Calculated properties

Crystal, Symmetry, System, Functional, Remark, Result
CoCl2, -, "sheet, +1.5% uniaxial strain along a shortest lattice vector, other dimensions held", GGA-PBEsol, -, "maximum spin magnetic moment on a single atom 2.470 μ_B; strain energy Es 0.401 meV/atom; in-plane uniaxial stress (+ tensile, − compressive) 0.445 N/m"
monoclinic scandium indium nitride Sc₅InN₆, C2/m, -, r²SCAN, -, effective mass of electrons 0.31 mₑ
CdHgS2, P3m1, +1.5% biaxial strain in the (0001) plane, GGA-PBEsol, -, cell volume per atom 25.6 Å3/atom
cubic NbO₃Sr, -, "ε_[110] = -1.5%, uniaxial", r²SCAN, -, "strain energy Es 1.779 meV/atom; uniaxial stress (+ tensile, − compressive) -2.946 GPa"
monoclinic barium strontium palladium phosphide BaSrPd₄P₄, C2/m, -, r²SCAN, -, calculated band gap Eg 0.00 eV
trigonal GaGe₂SbTe₅, P3m1, "ordering with P3m1 symmetry, 30% of pairs unlike", GGA-PBE, doubtful: it includes the strain energy of another functional's geometry, formation enthalpy -0.11 eV atom⁻¹
cubic intermetallic MgGd₄Ru, F4̄3m, -, PBE+U, -, magnetization M 5.02 μ_B/atom
monoclinic magnesium cadmium zinc oxide MgCd₂ZnO₄, Pm, +1.8% shear deformation between [100] and [010], SCAN, -, calculated band gap Eg 0.88 eV